Calculations on Ca₃Pd₂Zn₄ (C2/m) with r²SCAN yield a 4d-projected electron count per Pd site in the occupied bands of 9.7, a Pd 4d-band center vs. E_F (occupied states) of -2.98 eV, a 3d-projected electron count per Zn site in the occupied bands of 10 and a Zn 3d-band center vs. E_F (occupied states) of -7.37 eV.
With r²SCAN, we obtain for PrSbO₄ (P2₁/c) a rigidity modulus of 41.1 GPa, a Young's modulus E of 113 GPa, a Poisson's ratio (μ) of 0.38, a crystal density of 6.68 g/cm^3, a K of 151 GPa and an elastic anisotropy index Aᵁ of 16.